Simulation summary

DFT-HSE06 gives the Ga<sub>2</sub>AuIrLa(100) surface (P4/nmm, #129) (t<sub>film</sub> = 8.6 Å) (remark: doubtful: it includes the strain energy of another functional's geometry) a surface energy of 1.0 J/m2.

DFT-r2SCAN gives the ZnMg<sub>2</sub>S<sub>2</sub>Se(110) surface (Cmc2<sub>1</sub>, #36) (t<sub>film</sub> = 12.0 Å) a surface energy of 0.5 J/m2.

DFT-PBEsol predicts that the GaAgCa<sub>2</sub>N(001) surface (P2<sub>1</sub>/m, #11) (t<sub>film</sub> = 7.4 Å) has a surface energy of 0.6 J/m2.

DFT-PBEsol gives the VTi<sub>2</sub>Ge<sub>2</sub>(101) surface (P4/mbm, #127) (t<sub>film</sub> = 7.7 Å) a surface energy of 2.3 J/m2.

DFT-r2SCAN predicts that the ordered Mg<sub>0.2</sub>Cd<sub>0.8</sub>Se(010) surface (Cm, #8) (t<sub>film</sub> = 4.3 Å) has a surface energy of 0.3 J/m2.

HSE12s gives the VMgO<sub>3</sub>(010) surface (Cmcm, #63) (t<sub>film</sub> = 5.1 Å) (remark: doubtful: it includes the strain energy of another functional's geometry) a surface energy of 0.8 J/m2.

DFT-PBEsol gives the (11-20) surface of ScTaN2 (P63/mmc) (4.6 Å film) a surface energy of 3.1 J/m2.

BLYP gives the GaPd<sub>2</sub>Mg(110) surface (Fm-3m, #225) (t<sub>film</sub> = 4.4 Å) (remark: doubtful: it includes the strain energy of another functional's geometry) a surface energy of 0.6 J/m2.